zinc-blende ZnSe in F-43m, interstitial Au by r²SCAN (remark: this charge state isn't settled) -> shortest Au–Se separation, defect charge 0 2.41 Å
As2Se3 in C2/m, Au on As's site, on the 4i site with 3 Se neighbours at a mean 2.47 Å by DD-RSH-CAM -> shortest Au–Se separation, defect charge -2 2.45 Å, Au displacement from the ideal lattice site, charge state -2 1.08 Å